Simulation summary

When the Ni<sub>i</sub> defect in c-BN (q = +2, 2 unpaired spins) is calculated with HSE06 (partly with r²SCAN force constants) + T-matrix (remark: not checked against measurements; the defect's scattering is probably a little low; a weak resonance can come from the cell's size; leaves out scattering by the defect's spin or reorientation), the resonant phonon-scattering frequency is 7.1 THz.
We ran r²SCAN + T-matrix on interstitial K in diamond cubic Si (Fd-3m) (charge +1) (remark: not checked against measurements) and found that its resonant phonon-scattering frequency is 7.4 THz.
When the Cd<sub>Si</sub> defect in beta-SiC (in the q = -2 charge state) is calculated with r²SCAN + T-matrix (remark: not checked against measurements; the defect's scattering is probably a little low; a weak resonance can come from the cell's size), the resonant phonon-scattering frequency is 4.1 THz.
We ran r²SCAN + T-matrix on the Sr<sub>In</sub> defect in bixbyite In<sub>2</sub>O<sub>3</sub> (indium site of S<sub>6</sub> point symmetry, defect with charge -1 e) (remark: not checked against measurements; the defect's scattering is probably a little low; a weak resonance can come from the cell's size) and found that its resonant phonon-scattering frequency is 1.9 THz.
We ran HSE06 (partly with r²SCAN force constants) + T-matrix on the S<sub>N</sub> defect in GaN (in the q = +1 charge state) (remark: not checked against measurements; the defect's scattering is probably a little low; a weak resonance can come from the cell's size) and found that its resonant phonon-scattering frequency is 3.9 THz.
When the Cu<sub>i</sub> defect in zinc-blende BP (F-43m, cubic) (in the q = +1 charge state) is calculated with PBEsol (partly with r²SCAN force constants) + T-matrix (remark: not checked against measurements), the resonant phonon-scattering frequency is 3.8 THz.
We ran r²SCAN + T-matrix on the As<sub>i</sub> defect in diamond (C) (q = +1, 2 unpaired spins) (remark: not checked against measurements; leaves out scattering by the defect's spin or reorientation) and found that its resonant phonon-scattering frequency is 5.9 THz.
We ran HSE06 (partly with r²SCAN force constants) + T-matrix on the B<sub>Al</sub> defect in zinc-blende AlP (neutral charge state) (remark: not checked against measurements) and found that its resonant phonon-scattering frequency is 6.6 THz.
We ran PBEsol (partly with r²SCAN force constants) + T-matrix on the Ca<sub>Al</sub> defect in alpha-Al<sub>2</sub>O<sub>3</sub> (in the q = -1 charge state) (remark: not checked against measurements; the defect's scattering is probably a little low; a weak resonance can come from the cell's size) and found that its resonant phonon-scattering frequency is 5.0 THz.
When the I<sub>As</sub> defect in GaAs (in the q = +2 charge state) is calculated with HSE06 (partly with r²SCAN force constants) + T-matrix (remark: not checked against measurements; the defect's scattering is probably a little low; a weak resonance can come from the cell's size), the resonant phonon-scattering frequency is 3.6 THz.
We ran r²SCAN + T-matrix on the Zr<sub>In</sub> defect in rhombohedral ZnInGaO<sub>4</sub> (R3m, rhombohedral) (ordered model, q = +1) (remark: not checked against measurements; the defect's scattering is probably a little low; a weak resonance can come from the cell's size; the change in the bonds probably reaches beyond the atoms calculated; the real, disordered material conducts heat much less well) and found that its resonant phonon-scattering frequency is 2.3 THz.
When the Ta<sub>Ge</sub> defect in Ge (q = -1, 2 unpaired spins) is calculated with PBEsol (partly with r²SCAN force constants) + T-matrix (remark: not checked against measurements; leaves out scattering by the defect's spin or reorientation; from a small supercell, whose images affect the defect strongly; the host's gap nearly or wholly closes in this functional; sensitive to a small gap between the defect's levels), the resonant phonon-scattering frequency is 1.5 THz.